Q: What does N12 give for a neutral Ba vacancy (V_Ba) in barium strontium titanium selenide BaSrTiSe4 (P2_1/m, monoclinic) (28-atom cell, μ_i = μ_i(pure element)) (remark: doubtful: it includes the strain energy of another functional's geometry)?
A: The formation energy is 6.14 eV.

Q: What does r2SCAN+rVV10 give for a neutral Te-on-Se antisite (site 2 of 3) in TaWSe3Te (Imm2) (24-atom cell, from the pure elements)?
A: The formation energy is 0.77 eV.

Q: What does SevenNet-0 (machine-learned potential) give for the neutral O interstitial (O_i) in TaPt2S3Se3 (P3m1, trigonal) (36-atom cell, μ_i = μ_i(pure element)) (remark: doubtful: it includes the strain energy of another functional's geometry)?
A: The formation energy is -0.07 eV.

Task: estimate the HSE result for a neutral Ge vacancy (V_Ge) in ordered Sn0.5Ge0.5Se0.5Te0.5 (Pm, monoclinic) (32-atom cell, μ_i = μ_i(pure element)) (remark: doubtful: it includes the strain energy of another functional's geometry).
Answer: formation energy 0.37 eV

Task: estimate the HSE result for the neutral H interstitial (H_i) in Sr3PdGa3 intermetallic (P-1, triclinic) (28-atom cell, μ_i = μ_i(pure element)) (remark: doubtful: it includes the strain energy of another functional's geometry).
Answer: formation energy -0.31 eV

Task: estimate the SCAN+rVV10 result for a neutral Zn vacancy (site 1 of 2) in CdZn3Te4 (Pmm2) (32-atom cell, from the pure elements) (remark: doubtful: it includes the strain energy of another functional's geometry).
Answer: formation energy 2.28 eV

Task: estimate the PET-MAD-S 1.6 (machine-learned potential) result for a neutral Te interstitial in CaIn2SnTe4 (P2/m) (32-atom cell, from the pure elements).
Answer: formation energy 1.48 eV

Task: estimate the TM result for a neutral Pd-on-Pt antisite (Pd_Pt) (site 3 of 5) in Pt12Pd3Ga intermetallic (P4/mmm, tetragonal) (32-atom cell, μ_i = μ_i(pure element)) (remark: doubtful: it includes the strain energy of another functional's geometry).
Answer: formation energy 0.00 eV

Task: estimate the BEEF-vdW result for a neutral Nb vacancy (V_Nb) in NbPt3 intermetallic (I4/mmm, tetragonal) (in the platinum-rich limit, using a cell of 36 atoms) (remark: doubtful: it includes the strain energy of another functional's geometry).
Answer: formation energy 0.45 eV

Task: estimate the HSE result for a neutral Co vacancy (V_Co) in Co2Pt intermetallic (I4/mmm, tetragonal) (in the platinum-rich limit, using a cell of 27 atoms) (remark: doubtful: it includes the strain energy of another functional's geometry).
Answer: formation energy -0.14 eV

Q: What does GGA-PBEsol give for a neutral Y vacancy (V_Y) in Mg3Y2Co2 intermetallic (Cmmm, orthorhombic) (35-atom cell, μ_i = μ_i(pure element)) (remark: doubtful: the cells may be in different spin or electronic states, so their differences needn't come from the stated change)?
A: The formation energy is 3.56 eV.

Task: estimate the GGA-PBEsol result for a neutral O vacancy (V_O) in RaMnTeO6 (P312, trigonal) (27-atom cell, μ_i = μ_i(pure element)) (remark: doubtful: the cell isn't fully relaxed).
Answer: formation energy 2.90 eV

Q: What does r²SCAN give for a neutral Al vacancy (V_Al) (site 4 of 5) in InAl5N5As (P3m1, trigonal) (36-atom cell, μ_i = μ_i(pure element))?
A: The formation energy is 3.90 eV.

Task: estimate the rVV10 result for a neutral Sr vacancy (V_Sr) in SrH2S2 (P-3m1, trigonal) (45-atom cell, μ_i = μ_i(pure element)).
Answer: formation energy 7.62 eV

Task: estimate the r²SCAN result for a neutral Y vacancy (V_Y) in ordered Cs0.5Rb0.5YSe2 (P-6m2, hexagonal) (32-atom cell, μ_i = μ_i(pure element)).
Answer: formation energy 9.29 eV

Q: What does GGA-PBEsol give for a neutral Te vacancy (next to 1 Cd, 2 Mg and 1 Zn) in Mg2CdZnTe4 (Amm2) (48-atom cell, from the pure elements)?
A: The formation energy is 2.65 eV.

Q: What does GGA-PBEsol give for a neutral Pd-on-Al antisite (Pd_Al) (14-fold site) in Pd4CuAl3 intermetallic (P4/mmm, tetragonal) (32-atom cell, μ_i = μ_i(pure element))?
A: The formation energy is 1.31 eV.

Task: estimate the r2SCAN+SOC result for a neutral Mg vacancy (V_Mg) (10-fold site) in Ba2Mg17 intermetallic (R-3m, rhombohedral) (in the barium-rich limit, using a cell of 38 atoms) (remark: doubtful: it includes the strain energy of another functional's geometry).
Answer: formation energy 1.02 eV

Task: estimate the PET-OMAD-S (machine-learned potential) result for a neutral Ca vacancy (V_Ca) in CaLa2In intermetallic (P4/mmm, tetragonal) (32-atom cell, μ_i = μ_i(pure element)).
Answer: formation energy 0.88 eV

Task: estimate the r2SCAN+D4 result for a neutral As vacancy (site 4 of 4) in Ga2AlBAs4 (Cm) (48-atom cell, from the pure elements).
Answer: formation energy 3.91 eV

Task: estimate the r²SCAN result for a neutral Pt vacancy (next to 10 Ag and 2 Pt) in Pt2Ag3 (P2/m) (40-atom cell, Ag-rich).
Answer: formation energy 0.91 eV

Q: What does GGA-PBEsol give for a neutral O vacancy (V_O) (site 3 of 8) in ordered Cd1.5Zn0.5SnO4 (Pm, monoclinic) (28-atom cell, μ_i = μ_i(pure element))?
A: The formation energy is 3.44 eV.

Task: estimate the r2SCAN+D3(BJ) result for a neutral Zn vacancy (site 1 of 3) in Hg2Zn3S3Se2 (R3m) (40-atom cell, from the pure elements) (remark: doubtful).
Answer: formation energy 2.67 eV

Q: What does WC give for a neutral Te vacancy (V_Te) (site 2 of 2) in ordered GeSe0.25Te0.75 (Cm, monoclinic) (24-atom cell, μ_i = μ_i(pure element)) (remark: doubtful: it includes the strain energy of another functional's geometry)?
A: The formation energy is 2.46 eV.

Q: What does SG4 give for a neutral Se vacancy (V_Se) in ordered CuGaSe0.5Te1.5 (C2, monoclinic) (32-atom cell, μ_i = μ_i(pure element)) (remark: doubtful: it includes the strain energy of another functional's geometry)?
A: The formation energy is 2.63 eV.

Q: What does r²SCAN give for a neutral Ta vacancy in a sheet of NaTaOCl4 (28-atom cell, from the pure elements)?
A: The formation energy is 13.32 eV.

Task: estimate the r²SCAN result for a neutral P interstitial (P_i) in yttrium scandium phosphide Y4ScP5 (I4/m, tetragonal) (30-atom cell, μ_i = μ_i(pure element)).
Answer: formation energy 2.59 eV

Task: estimate the GGA-PBEsol result for a neutral Ag vacancy (V_Ag) (site 2 of 7) in AuAg12Sn3 intermetallic (Amm2, orthorhombic) (32-atom cell, μ_i = μ_i(pure element)).
Answer: formation energy 0.48 eV

Task: estimate the HSE result for a neutral Au vacancy (V_Au) (site 3 of 5) in calcium gold silicide Ca4Au5Si3 (Cm, monoclinic) (36-atom cell, μ_i = μ_i(pure element)) (remark: doubtful: it includes the strain energy of another functional's geometry).
Answer: formation energy 1.45 eV

Q: What does PET-OMat-S (machine-learned potential) give for a neutral Sb vacancy (V_Sb) (9-fold site) in ordered Cs1.5K0.5AgSb (Pm, monoclinic) (32-atom cell, μ_i = μ_i(pure element))?
A: The formation energy is 2.20 eV.

Task: estimate the r²SCAN result for a neutral Fe vacancy (V_Fe) (next to 2 Co, 6 Ni and 4 Pt) in Fe2Co2PtNi3 intermetallic (Pmm2, orthorhombic) (32-atom cell, μ_i = μ_i(pure element)).
Answer: formation energy 1.85 eV

Q: What does optPBE-vdW give for a neutral Sn-on-Ga antisite (Sn_Ga) in zinc gallium tin oxide ZnGa2SnO6 (P-3m1, trigonal) (40-atom cell, μ_i = μ_i(pure element)) (remark: doubtful)?
A: The formation energy is 1.71 eV.